Q: What does HSE give for MgPb2S3 [Immm] (remark: doubtful)?
A: The harmonic mean of the directional hole effective masses is 0.378 m0.

Q: What does GGA-PBEsol give for NiO<sub>6</sub>ScSiY [R3]?
A: The harmonic mean of the directional hole effective masses is 4.029 m0, the G<sub>H</sub> is 77.72 GPa, the Young's modulus E in the Hill approximation is 204.4 GPa, the max. Γ phonon freq. (computed cell) is 741.8 1/cm, the largest local magnetic moment (spin contribution) is 1.557 μB and the formation energy referenced to the R-3 phases of NiY<sub>2</sub>SiO<sub>6</sub> and NiSc<sub>2</sub>SiO<sub>6</sub> is 6.966 meV per atom.

Q: What does r2SCAN+D3(BJ) give for BiK<sub>4</sub>SbZn [R3m] (remark: doubtful)?
A: The harmonic mean of the directional hole effective masses is 1.594 m0.

Task: estimate the GGA-PBEsol result for Al<sub>4</sub>AsNP<sub>2</sub> [P-4m2] (remark: doubtful).
Answer: harmonic mean of the directional hole effective masses 0.309 m0

Q: What does r²SCAN give for Cd<sub>3</sub>Mg<sub>2</sub>Se<sub>3</sub>Te<sub>2</sub> [R3m]?
A: The harmonic mean of the directional hole effective masses is 0.353 m0.

Task: estimate the r²SCAN result for Hg3NBr3 [Pm].
Answer: harmonic mean of the directional hole effective masses 0.986 m0

Q: What does r²SCAN give for Pb<sub>3</sub>SeSn<sub>2</sub>Te<sub>4</sub> [R-3m]?
A: The harmonic mean of the directional hole effective masses is 0.094 m0.

Q: What does HSE give for MgAu2SiSe4 [Pmn21] (remark: doubtful)?
A: The harmonic mean of the directional hole effective masses is 0.633 m0.

Q: What does HSE give for AgCd2GaO4 [Pmn21] (remark: doubtful)?
A: The harmonic mean of the directional hole effective masses is 3.359 m0.

Task: estimate the PBEsol+U result for N<sub>2</sub>OZr<sub>2</sub> [I4/mmm] (remark: doubtful).
Answer: harmonic mean of the directional hole effective masses 0.734 m0

Task: estimate the GGA-PBEsol result for AlMg<sub>4</sub>NbO<sub>8</sub> [F-43m].
Answer: harmonic mean of the directional hole effective masses 1.735 m0, G<sub>H</sub> 82.30 GPa, Young's modulus E in the Hill approximation 210.4 GPa, elastic stiffness coefficient c<sub>11</sub> 245.3 GPa and elastic stiffness coefficient c<sub>12</sub> 115.0 GPa

Q: What does vdW-DF3-opt2 give for F<sub>6</sub>HfRbTl [P312]?
A: The harmonic mean of the directional hole effective masses is 5.133 m0, the G<sub>H</sub> is 7.09 GPa, the Young's modulus E in the Hill approximation is 19.01 GPa, the elastic stiffness coefficient c<sub>11</sub> is 44.81 GPa and the elastic stiffness coefficient c<sub>12</sub> is 33.27 GPa.

Q: What does GGA-PBEsol give for Rb2CaCl2I2 [I4/mmm]?
A: The harmonic mean of the directional hole effective masses is 1.187 m0, the G<sub>H</sub> is 7.95 GPa, the Young's modulus E in the Hill approximation is 20.58 GPa, the elastic stiffness coefficient c<sub>11</sub> is 42.08 GPa and the elastic stiffness coefficient c<sub>12</sub> is 9.97 GPa.

Q: What does LDA give for BrF<sub>2</sub>Na [P6<sub>3</sub>/mmc]?
A: The harmonic mean of the directional hole effective masses is 1.248 m0.

Task: estimate the LDA result for KORb [F-43m] (remark: doubtful).
Answer: harmonic mean of the directional hole effective masses 2.931 m0

Task: estimate the r²SCAN result for BiMg<sub>2</sub>Na<sub>2</sub>P [P4mm] (remark: doubtful).
Answer: harmonic mean of the directional hole effective masses 0.429 m0